Simulation summary

Task: estimate the PBE result for NbMoN2 (space group No. 187).
Answer: mean atomic volume 11 A^3/atom